Q: What does HSE06-D3(BJ)//r2SCAN+rVV10 give for the reaction [CH3O3S]* + Ru(tmm)(CO)3 → [CH3O3S]Ru(tmm)(CO)2* + CO (Ru(tmm)(CO)3 = tricarbonyl(trimethylenemethane)ruthenium) at a full inhibitor layer of methanesulfonic acid (bound by MeSO3H + OH* → CH3SO3* + H2O; 3.4 per nm²), less one molecule per cell, on amorphous SiO2 with 4.1 OH per 100 Å² of surface (1.45 nm² of surface per supercell) (remark: not checked against measurements; an unconfirmed saddle; one patch of a glass that a learned potential made; the slab has a lower form)?
A: The transition-state energy (relative to the separated reactants) is 1.17 eV and the activation barrier (from the adsorbed state) is 2.06 eV.

Q: What does r2SCAN on r2SCAN+rVV10 geometries give for a free-standing (001) film of 6 cation layers cut from polar orthorhombic (Pca21) HfO2 (polar axis c, with 4 H2O taken up on each face and 1 × (H⁺ taken off on the positive face and H⁺ added on the negative face) per 26 Å² cell) (remark: not checked against measurements; rough, as the bare film leaves this phase)?
A: The energy change from the bare film (per cell, taking up H2O, negative if favorable) is -8.377 eV.

Task: estimate the r2SCAN on HSE06 geometries result for interstitial Co in diamond cubic Si (space group Fd-3m) (charge +1, spin 1, about Td symmetry, nucleus: Si with 4 Si at 2.35 to 2.36 Å, 4.73 Å from the atom with the most spin, mean of 4 alike).
Answer: net spin on the atom (in its Voronoi cell) -0.002 electrons

Task: estimate the r2SCAN + defect scattering theory result for Pt on Ru's site in RuAl (space group Pm-3m) (remark: not checked against measurements).
Answer: residual resistivity in the dilute limit 1.32 μΩ cm per at.%

Q: What does r2SCAN give for an O atom (bonded to 1 In, 1 Ga and 1 Zn; 3.85 Å from the defect) at an O vacancy holding two H (charge 0; as two H on metals; the missing O was bonded to 2 In and 1 Zn; nearest metals In at 2.0 Å, In at 2.4 Å, Zn at 3.2 Å, Ga at 3.3 Å and Ga at 3.6 Å) in amorphous InGaZnO4 (remark: not checked against measurements; a learned potential made the glass; with the core hole its sign may differ)?
A: The initial-state O 1s binding-energy shift (relative to its element's mean in the defect-free film) is -0.23 eV and the initial-state O 1s binding-energy shift (relative to the same atom without the defect) is 0.02 eV.

Q: What does RPBE on r2SCAN geometries give for Pb substituting for Mo at the unstable stacking fault for 1/2[11-1] slip on (112) in Mo (molybdenum) (space group Im-3m, No. 229) (remark: not checked against measurements)?
A: The segregation energy (on the site nearest the fault plane, negative if bound) is -1.093 eV.

Q: What does optB88-vdW//rev-vdW-DF2 give for the reaction Ru(acac)3(g) + 9/2 H2(g) → Ru(s) + 3 CH3CCH(g) + 3 C2H2(g) + 6 H2O(g) (acac: acetylacetonate) (remark: this method missed its lab check, putting depositions too far uphill)?
A: The electronic reaction energy is 11.18 eV, the reaction free energy with each gas at 1 bar (200 °C) is 5.45 eV, the reaction free energy with each gas at 1 bar (300 °C) is 4.25 eV and the reaction free energy with each gas at 1 bar (400 °C) is 3.07 eV.

Q: What does r2SCAN+rVV10 give for the reaction CHO2* + H2O → HCOOH + OH* at a full inhibitor layer of HCOOH (bound by HCOOH + NH2* → CHO2* + NH3; 4.3 per nm²) on amorphous Si3N4 with 4.3 NH2 and 4.3 NH per nm² (1.16 nm² cell) (remark: its edge-sharing tetrahedra may be unusually reactive; one patch of a glass that a learned potential made; the slab has a lower form)?
A: The length of the new O-Si bond in the product is 1.64 Å.

Q: What does LAK on r2SCAN geometries give for an O atom (bonded to 2 In and 2 Zn; 2.71 Å from the defect) at an O vacancy (charge 0; the missing O was bonded to 2 In and 2 Zn; nearest metals Zn at 1.6 Å, In at 2.0 Å, Zn at 2.2 Å, In at 2.6 Å and Zn at 2.7 Å) in amorphous In-Zn oxide (In:Zn = 1:3) (remark: such values missed their lab check; a learned potential made the glass; it may ionize in a larger cell)?
A: The quadrupole coupling C_Q of ¹⁷O is 2.88 MHz.

Task: estimate the PBEsol result for Si lattice sites left vacant at random in MoSi2 (molybdenum disilicide) (space group I4/mmm, No. 139) (9% of Si sites, equivalent to 5.8 per 100 total lattice sites).
Answer: typical distance from Mo to the nearest Mo 3.12 Å, typical distance from Mo to the nearest Si 2.55 Å and typical distance from Si to the nearest Si 2.57 Å